First-principles data

* non-crystalline In-Ga oxide of metal composition In:Ga = 3:1, In atom (bonded to 6 O at 2.09 to 2.23 Å), defect-free, melt-quenched sample 5: r2SCAN meta-GGA (remark: such values missed their lab check, which had only other elements; a learned potential made the glass) quadrupole coupling C_Q of ¹¹⁵In 157 MHz, field-gradient asymmetry η 0.73
* amorphous In-Zn oxide (In:Zn = 1:1), In atom (bonded to 6 O; to 5 O without the defect; 3.77 Å from the defect) at an O vacancy (charge +2; the missing O was bonded to 3 In and 1 Zn; nearest metals In at 2.0 Å, Zn at 2.2 Å, In at 2.4 Å, In at 2.5 Å and In at 3.5 Å): r2SCAN meta-GGA (remark: such values missed their lab check, which had only other elements; a learned potential made the glass) quadrupole coupling C_Q of ¹¹⁵In 194 MHz, field-gradient asymmetry η 0.61
* amorphous indium gallium zinc oxide with an atomic ratio of In:Ga:Zn = 4:1:1, In atom (bonded to 5 O; 3.88 Å from the defect) at an O vacancy holding one H (charge +1; as H on metal; the missing O was bonded to 3 In and 1 Zn; nearest metals In at 2.2 Å, In at 2.3 Å, Zn at 2.5 Å, In at 2.6 Å and Ga at 3.3 Å): HSE06 on r2SCAN geometries (remark: such values missed their lab check, which had only other elements; a learned potential made the glass) quadrupole coupling C_Q of ¹¹⁵In -177 MHz
* non-crystalline In-Ga oxide of metal composition In:Ga = 1:2, In atom (bonded to 5 O; to 6 O without the defect; 2.06 Å from the defect) at an O vacancy (charge +2; the missing O was bonded to 1 In and 2 Ga; nearest metals Ga at 1.8 Å, In at 2.1 Å, Ga at 2.6 Å, Ga at 3.2 Å and In at 3.3 Å): r2SCAN meta-GGA (remark: such values missed their lab check, which had only other elements; a learned potential made the glass; includes a lasting rearrangement of the glass) quadrupole coupling C_Q of ¹¹⁵In -266 MHz, field-gradient asymmetry η 0.89
* amorphous indium gallium zinc oxide with an atomic ratio of In:Ga:Zn = 2:1:1, In atom (bonded to 6 O at 2.09 to 2.39 Å), defect-free, melt-quenched sample 8: r2SCAN meta-GGA (remark: such values missed their lab check, which had only other elements; a learned potential made the glass) quadrupole coupling C_Q of ¹¹⁵In -216 MHz, field-gradient asymmetry η 0.73
* amorphous indium gallium zinc oxide with an atomic ratio of In:Ga:Zn = 3:1:1, In atom (bonded to 6 O; 3.74 Å from the defect) at an O vacancy (charge +2; the missing O was bonded to 2 In and 1 Ga; nearest metals Ga at 2.1 Å, In at 2.2 Å, In at 2.3 Å, In at 3.1 Å and Zn at 3.4 Å): r2SCAN meta-GGA (remark: such values missed their lab check, which had only other elements; a learned potential made the glass) quadrupole coupling C_Q of ¹¹⁵In 169 MHz, field-gradient asymmetry η 0.83
* amorphous indium gallium zinc oxide with an atomic ratio of In:Ga:Zn = 1:4:1, In atom (bonded to 5 O; to 6 O without the defect; 3.58 Å from the defect) at interstitial H (charge +1; as a hydroxyl; nearest metals Ga at 2.4 Å, Ga at 2.4 Å, Ga at 2.7 Å, In at 3.1 Å and Ga at 3.1 Å): HSE06 on r2SCAN geometries (remark: such values missed their lab check, which had only other elements; a learned potential made the glass) quadrupole coupling C_Q of ¹¹⁵In 193 MHz
* non-crystalline In-Zn oxide of metal composition In:Zn = 5:1, In atom (bonded to 5 O at 2.08 to 2.24 Å), defect-free, melt-quenched sample 6: r2SCAN meta-GGA (remark: such values missed their lab check, which had only other elements; a learned potential made the glass) quadrupole coupling C_Q of ¹¹⁵In 255 MHz, field-gradient asymmetry η 0.81
* a-InGaZnO4 at a low density of 4.75 g/cm³, In atom (bonded to 4 O; 3.74 Å from the defect) at two interstitial H from a split H2 (charge 0; as one H on metal and a hydroxyl; the metals nearest to either H are Zn at 1.9 Å, In at 1.9 Å, Ga at 2.4 Å, In at 2.5 Å and Zn at 3.2 Å): LAK on r2SCAN geometries (remark: such values missed their lab check, which had only other elements; a learned potential made the glass) quadrupole coupling C_Q of ¹¹⁵In 336 MHz
* amorphous indium gallium zinc oxide with an atomic ratio of In:Ga:Zn = 2:3:1, In atom (bonded to 5 O; to 6 O without the defect; 2.97 Å from the defect) at an O vacancy holding one H (charge -1; as H on metal; the missing O was bonded to 1 In, 2 Ga and 1 Zn; nearest metals Ga at 1.6 Å, Ga at 1.8 Å, Zn at 2.5 Å, In at 2.8 Å and Ga at 3.3 Å): HSE06 on r2SCAN geometries (remark: such values missed their lab check, which had only other elements; a learned potential made the glass; metals trap two of the electrons, and in HSE06 such forms are almost never as stable as charge +1) quadrupole coupling C_Q of ¹¹⁵In 194 MHz
* amorphous In2O3, In atom (bonded to 5 O; to 6 O without the defect; 2.46 Å from the defect) at an O vacancy holding one H (charge +1; as H on metal; the missing O was bonded to 4 In; nearest metals In at 2.3 Å, In at 2.4 Å, In at 2.5 Å, In at 2.5 Å and In at 3.0 Å): r2SCAN meta-GGA (remark: such values missed their lab check, which had only other elements; a learned potential made the glass; the sign means little, as η is near 1) quadrupole coupling C_Q of ¹¹⁵In -269 MHz, field-gradient asymmetry η 0.90
* non-crystalline In-Zn oxide of metal composition In:Zn = 1:2, In atom (bonded to 6 O; 3.91 Å from the defect) at an O vacancy holding one H (charge -1; as H on metal; the missing O was bonded to 1 In and 3 Zn; nearest metals Zn at 1.9 Å, Zn at 2.1 Å, In at 2.3 Å, Zn at 2.4 Å and Zn at 2.8 Å): HSE06 on r2SCAN geometries (remark: such values missed their lab check, which had only other elements; a learned potential made the glass; it may ionize in a larger cell; metals trap two of the electrons, and in HSE06 such forms are almost never as stable as charge +1) quadrupole coupling C_Q of ¹¹⁵In -217 MHz
* amorphous indium gallium zinc oxide with an atomic ratio of In:Ga:Zn = 2:1:2, In atom (bonded to 5 O at 2.03 to 2.53 Å), defect-free, melt-quenched sample 7: r2SCAN meta-GGA (remark: such values missed their lab check, which had only other elements; a learned potential made the glass) quadrupole coupling C_Q of ¹¹⁵In -196 MHz, field-gradient asymmetry η 0.17
* non-crystalline In-Ga oxide of metal composition In:Ga = 2:1, In atom (with a share of the trapped electrons; neighbours O at 2.11, 2.12 and 2.15 Å; nearest metal In at 2.75 Å; 1.8 Å from the defect) at an O vacancy (charge 0; the missing O was bonded to 4 In; nearest metals In at 1.8 Å, In at 2.1 Å, In at 2.3 Å, In at 2.7 Å and Ga at 3.7 Å): LAK on r2SCAN geometries (remark: such values missed their lab check, which had only other elements; a learned potential made the glass) quadrupole coupling C_Q of ¹¹⁵In 218 MHz, field-gradient asymmetry η 0.42
* non-crystalline In-Zn oxide of metal composition In:Zn = 2:1, In atom (bonded to 5 O; 3.43 Å from the defect) at an O vacancy (charge +2; the missing O was bonded to 3 In; nearest metals In at 2.4 Å, In at 2.5 Å, Zn at 2.8 Å, In at 3.2 Å and In at 3.4 Å): HSE06 on r2SCAN geometries (remark: such values missed their lab check, which had only other elements; a learned potential made the glass) quadrupole coupling C_Q of ¹¹⁵In 96 MHz
* amorphous In-Ga-Zn oxide (In:Ga:Zn = 10:1:1), In atom (bonded to 5 O; 3.91 Å from the defect) at an O vacancy (charge +2; the missing O was bonded to 4 In; nearest metals In at 2.1 Å, In at 2.2 Å, In at 2.5 Å, In at 2.7 Å and In at 3.0 Å): HSE06 on r2SCAN geometries (remark: such values missed their lab check, which had only other elements; a learned potential made the glass; includes a lasting rearrangement of the glass) quadrupole coupling C_Q of ¹¹⁵In -205 MHz
* amorphous indium gallium zinc oxide with an atomic ratio of In:Ga:Zn = 1:2:1, In atom (with a share of the trapped electrons; neighbours O at 2.10, 2.19, 2.25 and 2.30 Å; nearest metal Ga at 2.67 Å; 1.52 Å from the defect) at an O vacancy with one H 3.5 Å away (charge -1; as H on metal; the missing O was bonded to 1 In and 2 Ga; the metals nearest to the vacant site are In at 1.5 Å, Ga at 1.7 Å, In at 2.6 Å, Ga at 2.9 Å and Ga at 3.2 Å): LAK on r2SCAN geometries (remark: such values missed their lab check, which had only other elements; a learned potential made the glass; metals trap two of the electrons, and in HSE06 such forms are almost never as stable as charge +1) quadrupole coupling C_Q of ¹¹⁵In -377 MHz, field-gradient asymmetry η 0.29
* amorphous In-Zn oxide (In:Zn = 1:3), In atom (bonded to 5 O; 3.80 Å from the defect) at interstitial H (charge -1; as H on metal; nearest metals Zn at 1.6 Å, Zn at 2.4 Å, Zn at 2.4 Å, Zn at 2.7 Å and Zn at 3.2 Å): LAK on r2SCAN geometries (remark: such values missed their lab check, which had only other elements; a learned potential made the glass; usually not the lowest form at this charge; includes a lasting rearrangement of the glass; the sign means little, as η is near 1) quadrupole coupling C_Q of ¹¹⁵In 331 MHz
* amorphous indium gallium zinc oxide with an atomic ratio of In:Ga:Zn = 2:1:3, In atom (bonded to 6 O; 3.69 Å from the defect) at an O vacancy holding two H (charge 0; as two H on metals; the missing O was bonded to 3 In and 1 Zn; nearest metals In at 2.0 Å, In at 2.1 Å, Zn at 2.5 Å, In at 2.6 Å and Zn at 3.2 Å): LAK on r2SCAN geometries (remark: such values missed their lab check, which had only other elements; a learned potential made the glass; the sign means little, as η is near 1) quadrupole coupling C_Q of ¹¹⁵In -182 MHz
* amorphous indium gallium zinc oxide with an atomic ratio of In:Ga:Zn = 3:2:1, In atom (bonded to 4 O; 3.84 Å from the defect) at interstitial H (charge -1; as H on metal; nearest metals In at 1.8 Å, In at 2.2 Å, Ga at 3.0 Å, Zn at 3.6 Å and In at 3.7 Å): r2SCAN meta-GGA (remark: such values missed their lab check, which had only other elements; a learned potential made the glass; usually not the lowest form at this charge; includes a lasting rearrangement of the glass) quadrupole coupling C_Q of ¹¹⁵In -176 MHz, field-gradient asymmetry η 0.17
* non-crystalline In-Ga oxide of metal composition In:Ga = 1:1, In atom (bonded to 5 O; 3.60 Å from the defect) at interstitial H (charge -1; as H on metal; nearest metals In at 1.8 Å, In at 2.1 Å, Ga at 2.7 Å, In at 3.2 Å and Ga at 3.4 Å): HSE06 on r2SCAN geometries (remark: such values missed their lab check, which had only other elements; a learned potential made the glass; usually not the lowest form at this charge; includes a lasting rearrangement of the glass) quadrupole coupling C_Q of ¹¹⁵In 208 MHz
* amorphous indium gallium zinc oxide with an atomic ratio of In:Ga:Zn = 5:1:3, In atom (bonded to 5 O at 2.01 to 2.50 Å), defect-free, melt-quenched sample 5: r2SCAN meta-GGA (remark: such values missed their lab check, which had only other elements; a learned potential made the glass) quadrupole coupling C_Q of ¹¹⁵In 324 MHz, field-gradient asymmetry η 0.41
* non-crystalline In-Zn oxide of metal composition In:Zn = 1:5, In atom (bonded to 5 O; 2.59 Å from the defect) at interstitial H (charge -1; as a hydroxyl; nearest metals Zn at 2.3 Å, Zn at 2.3 Å, Zn at 2.5 Å, Zn at 2.5 Å and In at 2.6 Å): LAK on r2SCAN geometries (remark: such values missed their lab check, which had only other elements; a learned potential made the glass; it may ionize in a larger cell; metals trap two of the electrons, and in HSE06 such forms are almost never as stable as charge +1) quadrupole coupling C_Q of ¹¹⁵In -278 MHz